Stillinger-Weber (force field) run on Hg5Se4Te (space group #119), -2% uniaxial strain along [001] finished: lowest q = 0 optical phonon frequency ν_opt (minus sign if imaginary) = 33.27 cm⁻¹
PET-OMat-S (machine-learned potential) run on TiW3CN3 (space group P3m1) finished: lowest q = 0 optical phonon frequency ν_opt (minus sign if imaginary) = 73.88 cm⁻¹
Stillinger-Weber (force field) run on WSeTe, atomically thin sheet, -2% biaxial strain in its plane finished: lowest q = 0 optical phonon frequency ν_opt (minus sign if imaginary) = 131.6 cm⁻¹
DFT-PBEsol run on matlockite-type BaFCl finished: lowest q = 0 optical phonon frequency ν_opt (minus sign if imaginary) = 80.22 cm⁻¹, average ε∞ = 3.056, mean long-wavelength refractive index = 1.748, ne − no = -0.012; vs experimental value: refractive index = 1.64 (tetragonal, at 589 nm, single index listed)
PET-OMat-S (machine-learned potential) run on Cs2LiBiBr6 (space group #123) finished: lowest q = 0 optical phonon frequency ν_opt (minus sign if imaginary) = -83.94 cm⁻¹
GFN1-xTB (tight binding) run on ω-Ti finished: lowest q = 0 optical phonon frequency ν_opt (minus sign if imaginary) = -35.08 cm⁻¹
DFT-PBE run on Na2CdSn (space group #194) finished: lowest q = 0 optical phonon frequency ν_opt (minus sign if imaginary) = 33.40 cm⁻¹
MACE-MPA-0 (machine-learned potential) run on MgZnO2 (space group #166), -1.5% biaxial strain in the (0001) plane, other dimensions held finished: lowest q = 0 optical phonon frequency ν_opt (minus sign if imaginary) = 161.4 cm⁻¹
PET-OMat-S (machine-learned potential) run on alpha-GeTe, +0.8% biaxial strain in the (11-20) plane finished: lowest q = 0 optical phonon frequency ν_opt (minus sign if imaginary) = 98.59 cm⁻¹
GFN1-xTB (tight binding) run on zinc-blende InAs (space group F-43m), -2.4% biaxial strain in the (001) plane finished: lowest q = 0 optical phonon frequency ν_opt (minus sign if imaginary) = 232.0 cm⁻¹
DFT-PBEsol run on SrCl2 (space group #58), on the lattice of CaCl2 finished: lowest q = 0 optical phonon frequency ν_opt (minus sign if imaginary) = -30.58 cm⁻¹
MACE-MPA-0 (machine-learned potential) run on SrSc2TiO6 (space group #146) finished: lowest q = 0 optical phonon frequency ν_opt (minus sign if imaginary) = 97.08 cm⁻¹
DFT-PBE run on Sb2Te3, sheet, +0.5% biaxial strain in its plane finished: lowest q = 0 optical phonon frequency ν_opt (minus sign if imaginary) = 44.38 cm⁻¹
SevenNet-0 (machine-learned potential) run on RuNiGe2 (space group #123), +1.5% biaxial strain in the (001) plane finished: lowest q = 0 optical phonon frequency ν_opt (minus sign if imaginary) = -67.35 cm⁻¹
DFT-PBEsol run on ZnSiN2 (space group #160) finished: lowest q = 0 optical phonon frequency ν_opt (minus sign if imaginary) = 164.1 cm⁻¹
PET-OMat-S (machine-learned potential) run on Mg3Hg3Zn2Se8 (space group #35) finished: lowest q = 0 optical phonon frequency ν_opt (minus sign if imaginary) = 22.90 cm⁻¹
MACE-MPA-0 (machine-learned potential) run on BaSrHfTiO6 (space group F-43m) finished: lowest q = 0 optical phonon frequency ν_opt (minus sign if imaginary) = -45.19 cm⁻¹
PBE+D3(BJ) run on AlBNSb (space group #187) finished: lowest q = 0 optical phonon frequency ν_opt (minus sign if imaginary) = -265.5 cm⁻¹
DFT-r2SCAN run on IrSb3 (space group #204), -0.8% uniaxial strain along [111] finished: lowest q = 0 optical phonon frequency ν_opt (minus sign if imaginary) = 85.41 cm⁻¹
MACE-MPA-0 (machine-learned potential) run on NbMo2CrN4 (space group #164) finished: lowest q = 0 optical phonon frequency ν_opt (minus sign if imaginary) = 114.7 cm⁻¹
DFT-PBE run on YGaAl2N4 (space group #156), on the lattice of InGaAl2N4 finished: lowest q = 0 optical phonon frequency ν_opt (minus sign if imaginary) = 63.49 cm⁻¹, average ε∞ = 5.903, mean long-wavelength refractive index = 2.429, ne − no = -0.099
PET-OMat-S+D3(BJ) (machine-learned potential) run on Ga2AlPAs2 (space group #44) finished: lowest q = 0 optical phonon frequency ν_opt (minus sign if imaginary) = 71.98 cm⁻¹
DFT-PBE run on orthorhombic perovskite NaTaO3 (space group #62), +1% uniaxial strain along [001] finished: lowest q = 0 optical phonon frequency ν_opt (minus sign if imaginary) = 18.74 cm⁻¹, average ε∞ = 5.287, mean long-wavelength refractive index = 2.299
DFT-PBE run on Bi2Te3, atomically thin sheet finished: lowest q = 0 optical phonon frequency ν_opt (minus sign if imaginary) = 35.00 cm⁻¹